First-principles data

Crystal, System, Method, Remark, Core-level Fe 2p3/2 binding-energy shift (relative to Fe bonded to 5 C in gaseous Fe(CO)5) [eV], Final-state (screening) part of the Fe 2p3/2 shift (relative to Fe bonded to 5 C in gaseous Fe(CO)5) [eV]
(101)-oriented α-cristobalite SiO2 with a single-silanol surface concentration of 4.9 × 10¹⁴ cm⁻², "Fe atom (in C4FeO4; bonded to 4 C, and to O of the surface) of the adsorbed product of the step Fe(CO)5 → Fe(CO)4* + CO, at a coverage of 0.61/nm²", r2SCAN ΔSCF on r2SCAN+rVV10 geometries, "not checked against measurements; the product may have lower forms; less sure, as electrons probably drifted into a level that the hole pulls down; less sure for a transition metal in a compound", -1.52, -0.60